First-principles data

anti-CdI2-type tungsten semicarbide was studied in PBEsol, where its N(E) within ~0.2 eV of E_F equals 0.466 states/eV per atom and its Fermi-surface average of v_F equals 6.908 10⁵ m/s.
Within PBEsol, calcium germanide (CaGe) (Cmcm) is found to have a N(E) within ~0.2 eV of E_F of 0.438 states/eV per atom and a Fermi-surface average of v_F of 4.242 10⁵ m/s.
bismuth iron aluminum oxide (Bi₂FeAlO₆) (P4/mmm) was studied in PBEsol, where its N(E) within ~0.2 eV of E_F equals 0.333 states/eV per atom, its spin polarization near the Fermi level equals -58.60 % and its maximum spin magnetic moment on a single atom equals 2.156 μB.
Within PBE, vanadium niobium oxide (VNbO₄) (I4̄m2) (-2.25% [001] uniaxial strain, lateral dimensions fixed) is found to have a N(E) within ~0.2 eV of E_F of 0.560 states/eV per atom, a spin polarization near the Fermi level of 89.89 %, a maximum spin magnetic moment on a single atom of 1.683 μB, an energy difference ΔE with respect to the unstrained lattice of 3.959 meV per atom and a uniaxial stress (tension positive) of -3.576 GPa.
Within LDA, A15 Nb₃Ga is found to have a N(E) within ~0.2 eV of E_F of 1.565 states/eV per atom.
niobium titanium nitride (NbTiN₂) (P4/mmm) (with the lattice vectors of HfTiN₂) was studied in PBEsol, where its N(E) within ~0.2 eV of E_F equals 0.465 states/eV per atom, its Fermi-surface average of v_F equals 7.922 10⁵ m/s, its G_H equals 150.1 GPa, its Hill-averaged Young's modulus equals 375.9 GPa, its stiffness matrix element C11 equals 445.4 GPa and its stiffness matrix element C12 equals 205.3 GPa.
Within r2SCAN, In (Im-3m) is found to have a N(E) within ~0.2 eV of E_F of 0.443 states/eV per atom, a Fermi-surface average of v_F of 15.94 10⁵ m/s, a stiffness matrix element C11 of 36.84 GPa, a stiffness matrix element C12 of 42.73 GPa and a stiffness matrix element C44 of 7.26 GPa.
Rh3Si2 (P-3m1) (+2% biaxial strain in the (0001) plane, other dimensions held) was studied in WC, where its N(E) within ~0.2 eV of E_F equals 0.255 states/eV per atom.
HgMnSi (F-43m) (on the lattice of AuMnSi) was studied in PBE, where its N(E) within ~0.2 eV of E_F equals 0.497 states/eV per atom, its Fermi-surface average of v_F equals 5.337 10⁵ m/s, its spin polarization near the Fermi level equals -41.84 % and its maximum spin magnetic moment on a single atom equals 3.901 μB.
Within rev-vdW-DF2, SnHg₃S₃Te (Pmm2) is found to have a N(E) within ~0.2 eV of E_F of 0.280 states/eV per atom.
zirconium niobium nitride (ZrNbN₂) (P6̄m2) (under uniaxial strain of +4.5% in the [112̄0] direction) was studied in r2SCAN, where its N(E) within ~0.2 eV of E_F equals 0.426 states/eV per atom, its Fermi-surface average of v_F equals 4.205 10⁵ m/s, its energy difference ΔE with respect to the unstrained lattice equals 30.29 meV per atom and its uniaxial stress (tension positive) equals 18.44 GPa.
Within PBE, WCu intermetallic (P4/mmm) ((001) biaxial strain, ε = -3%) is found to have a N(E) within ~0.2 eV of E_F of 0.657 states/eV per atom and a Fermi-surface average of v_F of 5.608 10⁵ m/s.
Within LDA, WZrS₂Te₂ (P6̄m2) is found to have a N(E) within ~0.2 eV of E_F of 0.509 states/eV per atom.
Within GFN1-xTB (tight binding), SiGe (P6₃/mmc) is found to have a N(E) within ~0.2 eV of E_F of 0.496 states/eV per atom, a Fermi-surface average of v_F of 6.301 10⁵ m/s and a relative energy E_rel (reference: Imm2 structure) of 380.1 meV per atom.
A sheet of molybdenum rhenium sulfide (MoReS₄) was studied in LDA, where its N(E) within ~0.2 eV of E_F equals 0.610 states/eV per atom.
CuIn₄AuSn₄ intermetallic (C2) ((001) biaxial strain, ε_∥ = +1.5%, ε_⊥ = 0) was studied in PBEsol (remark: doubtful: the k-mesh, or the interpolation on it, may be too coarse), where its N(E) within ~0.2 eV of E_F equals 0.397 states/eV per atom.
CoNiCu intermetallic (Imm2) ((100) biaxial strain, ε = +1.5%) was studied in PBEsol, where its N(E) within ~0.2 eV of E_F equals 1.197 states/eV per atom, its Fermi-surface average of v_F equals 2.304 10⁵ m/s, its spin polarization near the Fermi level equals -73.65 %, its maximum spin magnetic moment on a single atom equals 1.662 μB, its energy difference ΔE with respect to the unstrained lattice equals 5.554 meV per atom and its mean biaxial stress (tension positive) equals 5.603 GPa.
Within r2SCAN, Ga₂S₂Se (P3̄m1) is found to have a N(E) within ~0.2 eV of E_F of 0.288 states/eV per atom.
Within PBEsol, WMoCo₆ intermetallic (P6̄m2) (P = 2.5 GPa) is found to have a N(E) within ~0.2 eV of E_F of 0.793 states/eV per atom, a spin polarization near the Fermi level of -4.53 % and a maximum spin magnetic moment on a single atom of 0.292 μB.
YCd3 (Fm-3m) was studied in optB88-vdW, where its N(E) within ~0.2 eV of E_F equals 0.351 states/eV per atom and its Fermi-surface average of v_F equals 7.996 10⁵ m/s.
PdNi₃Ge₂Si₂ (Pm) ((010) biaxial strain, ε = +1.5%) was studied in AM05, where its N(E) within ~0.2 eV of E_F equals 0.322 states/eV per atom.
lead copper oxide (PbCuO₂) (P4/mmm) was studied in r2SCAN, where its N(E) within ~0.2 eV of E_F equals 0.268 states/eV per atom and its Fermi-surface average of v_F equals 5.438 10⁵ m/s.
titanium molybdenum nitride (TiMoN₂) (P3̄m1) ((0001) biaxial strain, ε = +1%) was studied in LDA (remark: doubtful), where its N(E) within ~0.2 eV of E_F equals 0.286 states/eV per atom.
tantalum zirconium niobium silicide (TaZr₂NbSi₄) (Pmmm) was studied in PBEsol, where its N(E) within ~0.2 eV of E_F equals 0.487 states/eV per atom.